{"compound": "SrRuSbO6", "space_group": "P312, no. 149", "method": "r2SCAN + SOC", "anisotropy constant K [MJ/m³]": 1.11, "anisotropy energy E_ani [meV per magnetic atom]": 0.89}
{"compound": "Sc5Ni4Ag", "space_group": "P4/mmm, no. 123", "method": "DFT (r2SCAN)", "mean Bader basin volume V_Bader of Sc [Å^3]": 11.1, "mean Bader basin volume V_Bader of Ni [Å^3]": 20.8, "mean Bader basin volume V_Bader of Ag [Å^3]": 25.4}
{"compound": "U2RuPt3Si4", "space_group": "P-4m2, no. 115", "method": "DFT (r2SCAN)", "mean Bader basin volume V_Bader of U [Å^3]": 19.9, "mean Bader basin volume V_Bader of Ru [Å^3]": 18.3, "mean Bader basin volume V_Bader of Pt [Å^3]": 22.8, "mean Bader basin volume V_Bader of Si [Å^3]": 11.2}
{"compound": "Ca2Rh3Ir", "space_group": "P63/mmc, no. 194", "method": "DFT (r2SCAN)", "ΔEf [eV/atom]": -0.48}
{"compound": "Ag7Al", "space_group": "P4/mmm, no. 123", "method": "DFT (r2SCAN)", "imaginary part of the interband dielectric function at 3 eV": 3.6, "imaginary part of the interband dielectric function at 5 eV": 3.7}
{"compound": "TlUBr4", "space_group": "C2/c, no. 15", "method": "r2SCAN+U", "4p-projected electron count per Br site in the occupied bands": 5.3, "mean energy of the filled bromine 4p states measured from the valence band edge [eV]": -3.05}
{"compound": "SrEu2SbI3", "space_group": "P4/mmm, no. 123", "method": "r2SCAN+rVV10", "centre of gravity of the occupied Sb 5p states with respect to the Fermi energy [eV]": -1.90, "5p-projected electron count per I site in the occupied bands": 5.4, "centre of gravity of the occupied I 5p states with respect to the Fermi energy [eV]": -4.56}
{"compound": "CsRb5H6", "space_group": "C2/m, no. 12", "method": "r2SCAN+rVV10", "average net Bader charge per Cs atom [e]": 0.75, "average net Bader charge per Rb atom [e]": 0.77, "average net Bader charge per H atom [e]": -0.77}
{"compound": "Hf4Co2Al5", "space_group": "P2/m, no. 10", "method": "DFT (r2SCAN)", "total magnetic moment per atom [μ_B/atom]": 0.00}
{"compound": "Y3SbAs2", "space_group": "P-3m1", "method": "r2SCAN+rVV10", "unscreened Drude plasma energy [eV]": 2.23, "lowest principal unscreened plasma frequency [eV]": 2.13, "lowest plasmon energy ħω_pl [eV]": 15.92, "solar energy absorption of an opaque layer [%]": 62, "visible light transmittance of a 10 nm film [%]": 35, "hyperbolic bandwidth [eV]": 0.00}
{"compound": "NaTl3Zn2F8", "space_group": "P-3m1, no. 164", "method": "r2SCAN + SOC", "band gap Eg including spin-orbit coupling (r2SCAN) [eV]": 4.10}
{"compound": "Ni3SiB", "space_group": "C2/m, no. 12", "method": "DFT (r2SCAN)", "C11 [GPa]": 354, "C12 [GPa]": 156, "C13 [GPa]": 154, "C22 [GPa]": 245, "C23 [GPa]": 180, "C33 [GPa]": 386}
{"compound": "C22H4F8O2", "space_group": "P-1, no. 2", "method": "r2SCAN + SOC", "band gap Eg including spin-orbit coupling (r2SCAN) [eV]": 1.88}
{"compound": "In3Te4", "space_group": "R-3m, no. 166", "method": "r2SCAN+rVV10", "hyperbolic bandwidth [eV]": 0.40, "average interband ε₂ between 800 and 2500 nm": 10}
{"compound": "V2RhAl2", "space_group": "I4/mmm, no. 139", "method": "DFT (r2SCAN)", "bulk resistivity times mean free path along the axis where the product is largest [×10⁻¹⁶ Ω m²]": 28.8}
{"compound": "BaAu6Si", "space_group": "R-3m", "method": "DFT (r2SCAN)", "ΔEf [eV/atom]": -0.36}